Simulation summary

r2SCAN+U run on MgTiF5 (C2/c) finished: Ti quadrupolar coupling magnitude = 27.8 MHz, maximum titanium nuclear quadrupole resonance (NQR) frequency = 5.54 MHz
r2SCAN+rVV10 run on CsSbS2 (P21/c) finished: Sb quadrupolar coupling magnitude = 373 MHz, maximum antimony nuclear quadrupole resonance (NQR) frequency = 105 MHz
r2SCAN+rVV10 run on CsRb2IrBr6 (Pmmn, #59) finished: Rb quadrupolar coupling magnitude = 8.37 MHz, maximum rubidium nuclear quadrupole resonance (NQR) frequency = 4.38 MHz
DFT (r2SCAN) run on Y3MgRu (Fmmm, #69) finished: Ru quadrupolar coupling magnitude = 123 MHz, maximum ruthenium nuclear quadrupole resonance (NQR) frequency = 33.6 MHz
DFT (r2SCAN) run on Sr2Al (I4/mmm, #139) finished: Al quadrupolar coupling magnitude = 2.39 MHz, maximum aluminum nuclear quadrupole resonance (NQR) frequency = 0.717 MHz
r2SCAN+rVV10 run on SrCa2InO (P4/mmm) finished: Ca quadrupolar coupling magnitude = 3.77 MHz, maximum calcium nuclear quadrupole resonance (NQR) frequency = 0.804 MHz, electric field gradient Vzz at In = -7.74 ×10²¹ V/m², ηQ(In) = 0.00, In quadrupolar coupling magnitude = 145 MHz, maximum indium nuclear quadrupole resonance (NQR) frequency = 24.1 MHz
r2SCAN+rVV10 run on C12H11IN2S (Cc, #9) finished: I quadrupolar coupling magnitude = 77.2 MHz, maximum iodine nuclear quadrupole resonance (NQR) frequency = 21.1 MHz
DFT (r2SCAN) run on Sc3ZnAl2 (P4/mmm, #123) finished: Al quadrupolar coupling magnitude = 2.72 MHz, maximum aluminum nuclear quadrupole resonance (NQR) frequency = 0.817 MHz
r2SCAN+rVV10 run on Sr5Ge2Sb2 (Cmce, #64) finished: Sb quadrupolar coupling magnitude = 30.4 MHz, maximum antimony nuclear quadrupole resonance (NQR) frequency = 8.08 MHz
r2SCAN+rVV10 run on Li2BaI4 (I-42d) finished: Ba quadrupolar coupling magnitude = 32.1 MHz, maximum barium nuclear quadrupole resonance (NQR) frequency = 16.1 MHz, electric field gradient Vzz at I = 11.8 ×10²¹ V/m², ηQ(I) = 0.60, I quadrupolar coupling magnitude = 196 MHz, maximum iodine nuclear quadrupole resonance (NQR) frequency = 55.4 MHz
r2SCAN+rVV10 run on C10H16B2N2O2 (C2/c, #15) finished: O quadrupolar coupling magnitude = 8.88 MHz, maximum oxygen nuclear quadrupole resonance (NQR) frequency = 2.66 MHz, electric field gradient Vzz at N = -7.17 ×10²¹ V/m², ηQ(N) = 0.69, N quadrupolar coupling magnitude = 3.54 MHz, maximum nitrogen nuclear quadrupole resonance (NQR) frequency = 3.27 MHz
DFT (r2SCAN) run on SrPdAl4 (Cmcm, #63) finished: Pd quadrupolar coupling magnitude = 31.5 MHz, maximum palladium nuclear quadrupole resonance (NQR) frequency = 8.41 MHz